crystal	symmetry	case	theory	cell volume per atom [Å3/atom]
LaCu<sub>5</sub>Si	P2<sub>1</sub>/c, no. 14	-	r2SCAN meta-GGA	15
titanium monoarsenide (TiAs)	P6<sub>3</sub>/mmc, no. 194	without spin polarization	r2SCAN meta-GGA	17
TaFe<sub>2</sub>Rh	P3m1, no. 156	-	r2SCAN meta-GGA	14
AuMoN	C2/m, no. 12	-	r2SCAN meta-GGA	13